Calculated properties

Calculations on rhombohedral Cd3Hg2S3Se2 (R3m) (-0.5% biaxial strain in the (0001) plane) with PET-MAD-S 1.6+D3(BJ) (machine-learned potential) yield an E_strained − E_unstrained of 0.321 meV per atom and an average in-plane stress (tensile positive) of -0.401 GPa.
With MACE-MPA-0 (machine-learned potential), we obtain for VNbO4 (I-4m2) (-1% biaxial strain in the (001) plane) an E_strained − E_unstrained of 2.018 meV per atom and an average in-plane stress (tensile positive) of -2.464 GPa.
Calculations on rhombohedral Ta2MoCo9 (R-3m) (+1.6% uniaxial strain along [0001], other dimensions held) with EAM (force field) yield an E_strained − E_unstrained of 3.062 meV per atom and a longitudinal stress in uniaxial tension (+) or compression (−) of 4.920 GPa.
With DFT-PBE, we obtain for orthorhombic ordered Hf0.5Ti0.5O2 (P21212) (-3% biaxial strain in the (001) plane, other dimensions held) (remark: doubtful) an E_strained − E_unstrained of 33.30 meV per atom.